Calculations on C4H16Cl6N2Sn [Pnnm] with r²SCAN+rVV10 yield a conduction-band effective mass along c of 0.70 m0, a conduction-band effective mass along b of 1.4 m0 and an effective electron mass in the a direction of 2.5 m0.
Calculations on RuCa6N5 [Cmcm] with DFT-r2SCAN yield a conduction-band effective mass along c of 1.9 m0, an effective electron mass in the a direction of 2.2 m0 and a conduction-band effective mass along b of 45 m0.
Calculations on Ag3SeF [R3] with DFT-r2SCAN yield an electron effective mass in the ab plane of 0.58 m0 and a conduction-band effective mass along c of 0.37 m0.
With DFT-r2SCAN, we obtain for GaAgLiF5 [C2/c] a conduction-band effective mass 12° off the bc-plane normal of 0.53 m0, a conduction-band effective mass along b of 0.58 m0 and an electron effective mass at 12° from the c axis of 0.64 m0.
With DFT-r2SCAN, we obtain for CeLi4O4 [Cmcm] a conduction-band effective mass along c of 8.3 m0.
With DFT-r2SCAN, we obtain for BiHfNbO6 [P42nm] an electron effective mass in the ab plane of 3.1 m0 and a conduction-band effective mass along c of 1.4 m0.
With r²SCAN+rVV10, we obtain for C6H6CoN8O4 [C2/c] an electron effective mass at 6° from the c axis of 7.8 m0.
With r²SCAN+rVV10, we obtain for C8H4Cu2IN5 [C2/c] an electron effective mass at 14° from the c axis of 8.3 m0, a conduction-band effective mass along b of 8.7 m0 and a conduction-band effective mass 14° off the bc-plane normal of 17 m0.
Calculations on RuLaSr2O6 [C2/m] with DFT-r2SCAN yield a conduction-band effective mass 2° off the bc-plane normal of 0.77 m0, an electron effective mass at 2° from the c axis of 1.4 m0 and a conduction-band effective mass along b of 1.4 m0.
Calculations on Cs2LiRhBr6 [P-3m1] with r²SCAN+rVV10 yield an electron effective mass in the ab plane of 1.0 m0 and a conduction-band effective mass along c of 20 m0.
Calculations on Ra2Ag5CmS6 [C2/m] with DFT-r2SCAN yield an electron effective mass at 9° from [101] of 0.27 m0, a conduction-band effective mass along b of 0.35 m0 and an electron effective mass at 4° from [10−1] of 0.50 m0.
Calculations on InLaSr2Se5 [Cmc2_1] with r²SCAN+rVV10 yield an effective electron mass in the a direction of 0.17 m0, a conduction-band effective mass along c of 0.28 m0 and a conduction-band effective mass along b of 0.62 m0.